r2SCAN+rVV10 predicts that one Ir atom on free-standing monolayer 1H-MoS2 with two neighbouring S vacancies in the upper face (remark: not checked against measurements; the highest hop lies on one face, not in the crossing) has a permeation barrier through the sheet from the upper side, relative to the adsorption site where the atom lands of 3.49 eV and a bottom-to-top penetration barrier (Eb) from the as-landed adsorbed state of 1.37 eV.
DFT-PBEsol gives the Σ13 (510)[001] symmetric tilt grain boundary in CsCl-type RhAl (remark: not checked against measurements) a work of separation of 4.03 J/m².